Computed values

When PtIn2 [Fm-3m] is calculated with PET-OMAD-S (machine-learned potential), the bulk modulus B0 is 99 GPa. We ran r²SCAN on cubic Laves phase LaPt2 and found that its isotropic Poisson ratio (VRH) is 0.319, its polycrystalline longitudinal sound velocity is 4.062 km s⁻¹, its shear sound speed (polycrystalline) is 2.095 km s⁻¹ and its elastic Debye temperature θD is 257.6 K. Experiment gives it a Debye temperature of 236 K. When wurtzite InN [P63mc] (+3% biaxial strain in the (0001) plane) is calculated with r²SCANh (remark: doubtful: the step to a band edge, which was taken from another method's bands, may not hold here), the calculated Eg^dir is 0.504 eV. Experiment gives unstrained InN (wurtzite, P63mc) a band gap of 0.7 eV (298 K, approximate). When Al2NP [R3m] (-1.6% biaxial strain in the (0001) plane) is calculated with PET-MAD-S 1.6+D3(BJ) (machine-learned potential), the strain energy is 5.488 meV/atom and the direction-averaged in-plane stress σip (positive for tension) is -3.790 GPa.